L12 Ag₃Au
functional: DFT-r2SCAN
remark: doubtful: it includes the strain energy of another functional's geometry
relative energy E_rel (reference: R-3m structure): -26.24 meV per atom

half-Heusler ScNiSb (space group F-43m)
functional: DFT (LDA)
remark: doubtful: the gap is so narrow that the bands may be inverted
electron effective mass: 0.82 m_0

trigonal Al₃PAs₂ (space group P3m1, #156), +0.5% (0001) biaxial strain
functional: HSE06@PBE
computed Eg: 2.08 eV

rhombohedral Al₃InO₆ (space group R-3, #148), at the lattice parameters of GaAl₃O₆
functional: DFT-r2SCAN
c33: 416.4 GPa
c44: 100.4 GPa
Poisson's ratio (Hill): 0.281
polycrystalline longitudinal sound velocity: 9.305 km s⁻¹
polycrystalline transverse sound velocity: 5.136 km s⁻¹
elastic Debye temperature θD: 811.5 K

B2 RuAl (space group Pm-3m), +2.4% biaxial strain in the (001) plane
functional: DFT-PBE
wavenumber of the lowest-lying optical phonon at the Brillouin zone centre (negative if imaginary): 288.8 cm-1

rock-salt MgS (space group Fm-3m), +3% biaxial strain in the (001) plane
functional: GW (G₀W₀@PBE)
computed Eg: 3.91 eV

Sc4HgPb (space group P-6m2)
functional: DFT (LDA)
remark: doubtful: it includes the strain energy of another functional's geometry
heat of formation: -0.46 eV atom⁻¹

In3AlB2N6 (space group P31m)
functional: DFT (LDA)
atomic volume: 10.8 Å3/atom

monoclinic NbLuSe₆ (space group Pm, #6)
functional: DFT-PBEsol
remark: doubtful: it includes the strain energy of another functional's geometry
heat of formation: -0.89 eV atom⁻¹

hexagonal TiAs (space group P6₃/mmc, #194), -1% (0001) biaxial strain
functional: PET-OMat-S (machine-learned potential)
strain energy Es: 1.764 meV per atom
average in-plane stress (tensile positive): -1.633 GPa

β-brass (ZnCu) (space group Pm-3m, #221)
functional: DFT-PBE
remark: without LO-TO splitting
maximum zone-center phonon frequency (no LO-TO splitting): 195 cm-1

monoclinic CoRuB₂ (space group P2₁/m, #11), at the lattice parameters of FeCoB₂
functional: DFT-PBE
density of states within about 0.2 eV of the Fermi energy: 0.714 states/eV per atom